Calculated properties

We ran PBEsol on the (100) surface of ScMgRhSn [F4̄3m] and found that its γ_surf is 1.03 J m-2.
We ran r²SCAN on the (201̄) surface of ThSn₂O₆ [C2/m] and found that its γ_surf is 1.06 J m-2.
When the (110) surface of BaLa₂Se₂F₄ [I4/mmm] is calculated with r²SCAN, the γ_surf is 0.46 J m-2.
When the (010) surface of Ca2ScTaO6 [P-1] is calculated with r²SCAN (remark: may be polar), the γ_surf is 1.51 J m-2.
When the (112) surface of Li₂WSiN₄ [I4̄] is calculated with r²SCAN, the γ_surf is 1.66 J m-2.
We ran r²SCAN+rVV10 on the (112̄0) surface of (As₂)(S₆)₂(As₄O₆)₂ [R3̄m] and found that its γ_surf is 0.10 J m-2.
We ran r²SCAN+rVV10 on the (0001) surface of NaFeAlH₆ [P312] (non-spin-polarized) and found that its γ_surf is 0.56 J m-2.
When the (100) surface of GdLu₃O₆ [Ia3̄] is calculated with r²SCAN, the γ_surf is 2.47 J m-2.